Simulation summary

We ran rev-vdW-DF2 on N2O* → N2* + O* on Mo(110) precovered with 8.9 Cl/nm² (1.12 nm² cell) (remark: this method missed its lab check on clean surfaces' barriers; the layer rearranges into a higher form than its reference, and a lower one may exist; the barrier may be far too high, as the path may not begin at the reactant's lowest pose) and found that its activation energy of the reverse reaction from the separately adsorbed products is 3.19 eV. We ran optB88-vdW//rev-vdW-DF2 on the reaction SiH3CH3* → CH3* + SiH3* on Ru/Si-terminated CsCl-type RuSi(110) precovered with 7.2 Cl per nm² (0.97 nm² cell) (remark: the same calculation in rev-vdW-DF2 missed its lab check on clean surfaces' barriers; the surface itself rearranges; the layer rearranges into a higher form than its reference, and a lower one may exist; the barrier may be too high, as the path starts above the reactants' lowest state) and found that its activation energy of the reverse reaction from the separately adsorbed products is 1.12 eV.